Calculated properties

We ran r2SCAN+rVV10 on a top Ga atom (originally bonded to 3 O) carrying 3 Cl and 2 NH3 (the surface has 3 H on its O atoms) on bare (010) face of beta-phase Ga2O3 (periodic surface cell, 1.37 nm² in area) (remark: a state may be metastable; the surface is metastable, as it has a lower form) and found that its Bader charge of the Ga atom is 1.82 e, its total Bader charge of the ligands is -1.64 e, its outward displacement of the Ga atom is 2.28 Å, its length of the Ga atom's shortest bond to the surface is 1.94 Å and its number of the Ga atom's remaining bonds to the surface is 1.